Computed values

antipolar orthorhombic (Pbca) HfO2 with Sc on 3.12% of the cation sites and Ta on 3.12% of the cation sites (stress-free, one quasi-random Hf30ScTaO64 cell) was studied in PBEsol (remark: not checked against measurements), where its shortest lattice parameter of the pseudocubic cell equals 4.985 Å, its second-longest pseudocubic lattice parameter equals 5.042 Å and its longest pseudocubic lattice parameter equals 5.213 Å. V_O + N near the interface of a-SiO2 on a-InGaZnO4 (distance from interface 1 into the amorphous InGaZnO4: 3.3 Å) was studied in r²SCAN (remark: one site in one model; a metastable level in HSE06; the glass itself may hold the carrier; the same calculation in HSE06 missed its lab check), where its (0/-1) charge transition level above the VBM of amorphous InGaZnO4 equals 1.04 eV.